Simulation summary

Compound, Space group, Case, Functional, Remark, Result, expt.
Co3Pt, I4/mmm, -, DFT-PBEsol, without LO-TO splitting, highest phonon wavenumber at q = 0 (without LO–TO splitting) 255 1/cm, -
Ga4Al2P3Sb3, P3m1, "Ge substituting for Ga (site 2 of 4), 1 in 12", vdW-DF3-opt2, doubtful: it includes the strain energy of another functional's geometry, ΔE_sub 0.9 eV, -
Ca2MgAu, P4/mmm, "(110) surface plane, 10.2 Å slab", DFT-PBEsol, -, work function Φ 2.9 eV, -
La2Pd4P3, I-4m2, -, DFT-PBEsol, without LO-TO splitting, highest phonon wavenumber at q = 0 (without LO–TO splitting) 382 1/cm, -
WC-type zirconium monotelluride, -, -, rev-vdW-DF2, -, density of states within about 0.4 eV of the Fermi energy 0.284 states/eV per atom, -
Fe3Pt, P6_3/mmc, -, MEAM (force field), -, minimum optical phonon frequency ω_min at the Γ point (imaginary modes negative) 68.89 1/cm, -
La4InCl5, C2/m, -, DFT-r2SCAN, -, a-axis length 18.34 Å; cell length b 4.078 Å; lattice parameter c 9.035 Å, -
GaAl3AsSb3, P3m1, "(11-20) surface plane, 4.3 Å slab", DFT-PBEsol, -, surface energy γ 0.5 J/m², -
NbFeIrAl, F-43m, "point defect Ir_Nb[0], 32-atom host supercell", DFT-r2SCAN, -, density of states within about 0.4 eV of the Fermi energy 0.539 states/eV per atom; spin polarization near the Fermi level 17.12 %; total spin moment ms of the cell 8.705 μB; maximum local spin moment 1.962 μB, -
Li2UBr6, P-31c, "isolated sheet, 1 ML", rVV10+SOC, not the ground state, ionization potential (IP) 5.5 eV, -
Pd6AuIn5, Immm, "(001) surface plane, 20.5 Å slab", DFT-PBEsol, -, work function Φ 4.6 eV, -
WCr4Ga, F-43m, "point defect Mo_Cr, substitution level 1/16", revTPSS, doubtful: it includes the strain energy of another functional's geometry, ΔE_sub 0.7 eV, -
Sr2CuFeO3S, P4/nmm, "(100) surface plane, 7.7 Å slab", HSE03, doubtful: this k-mesh is coarse for a metal, ionization potential (IP) 3.9 eV, -
Hf2ZrTiSe8, P2, "isolated sheet, 2-layer-thick film", r2SCAN+D3(BJ), -, cleavage energy Ecl 0.4 J/m², -
NaLiH2S2, C2, "point defect I_S, substitution level 1/8", DFT-r2SCAN, doubtful, total spin moment ms of the cell 0.333 μB, -
Ge2Sb2SeTe4, Cm, "(010) surface plane, 11.8 Å slab", HSEsol, doubtful: it includes the strain energy of another functional's geometry, surface energy γ 0.1 J/m², -
Ag3Al, C2/c, "point defect Au_Ag (next to 8 Ag and 4 Al), substitution level 1/24", r2SCAN+SOC, -, density of states within about 0.4 eV of the Fermi energy 0.271 states/eV per atom, -
ZrPtPd2, Cmcm, -, EAM (force field), -, mean atomic volume 17 Å³ per atom, -
Hf6In2N, Fm-3m, -, DFT (LDA), -, mean atomic volume 18 Å³ per atom, -
AuAg14Bi, Amm2, -, r2SCAN+rVV10, -, density of states within about 0.4 eV of the Fermi energy 0.286 states/eV per atom, -
V5W4Ru, P4/mmm, "(110) surface plane, 8.6 Å slab", SevenNet-0 (machine-learned potential), -, surface energy γ 3.1 J/m², -
SrPdZnGa, R3m, "Ba substituting for Sr, 1 in 8", DFT-PBEsol, -, density of states within about 0.4 eV of the Fermi energy 0.472 states/eV per atom, -
hafnium triselenide, P2_1/m, "point defect Ge_Se (site 1 of 3), substitution level 1/24", r2SCAN+rVV10, -, a-axis length 5.287 Å; cell length b 3.699 Å; lattice parameter c 9.441 Å; avg. dopant–NN distance 2.376 Å; relative variation of the volume per atom -2.932 %, -
Ba2MgF6, P-3m1, "(10-10) surface, 9.9 Å film", HSE12+SOC, -, computed band gap 7.3 eV, -
MnAu5Zn2, Pbam, "neutral Au vacancy (site 1 of 3), 32-atom cell", HSE03, -, density of states within about 0.4 eV of the Fermi energy 0.271 states/eV per atom; spin polarization near the Fermi level -7.63 %; total spin moment ms of the cell 18.08 μB; maximum local spin moment 4.485 μB, -
MoNiP, Pnma, "(010) surface, 10.9 Å film", vdW-DF2, -, computed band gap 0.0 eV, "bulk MoNiP (Fe2P type, P-62m): band gap 0 eV (a metal, no gap)"
aluminum chloride oxide, Pca2_1, "isolated sheet, 1 ML", DFT (LDA), -, CBM depth below vacuum 4.0 eV, -
Cd4Sn5GeO16, P-1, "point defect V_O[0] (site 5 of 8), 26-atom host supercell, chemical potentials taken from the elemental phases", SevenNet-0+D3(BJ) (machine-learned potential), -, formation energy 2.9 eV, -
SiO2, P1, "neutral Fe interstitial, 48-atom cell", BEEF-vdW, doubtful, computed largest energy gap near the Fermi level 1.784 eV, "undoped SiO2 (amorphous, fused silica): band gap 9.0 eV (298 K)"
CsKNa2Te2, C2/m, "point defect Hg_Na, substitution level 1/8", vdW-DF2, "doubtful: the moment doesn't fit the electron count, so bands are partly filled on this k-mesh", total spin moment ms of the cell 0.524 μB; maximum local spin moment 0.123 μB, -
Au3Zn, P-6m2, "point defect Cd_Zn, substitution level 1/9", DFT-r2SCAN, -, ΔE_sub 0.3 eV, -
CsAgBiCl6, C2, -, r2SCAN+rVV10, "doubtful: the average over energy may be far from the value at the Fermi level itself, and can even change the other way", density of states within about 0.2 eV of the Fermi energy 0.601 states/eV per atom, -